{"compound": "cubic VRh", "space_group": "Pm-3m, No. 221", "method": "r²SCAN", "largest atomic magnetic moment [μB]": 1.52, "saturation magnetisation μ_0M_s [T]": 0.82, "Fermi-level spin polarization magnitude [%]": 77, "energy by which FM order is favored over the best competing order [meV per magnetic atom]": 13}
{"compound": "triclinic Cu3Mn2O6", "space_group": "P-1, No. 2", "method": "r2SCAN+rVV10", "largest atomic magnetic moment [μB]": 2.59, "saturation magnetisation μ_0M_s [T]": 0.54, "Fermi-level spin polarization magnitude [%]": 100, "energy by which FM order is favored over the best competing order [meV per magnetic atom]": 38.5}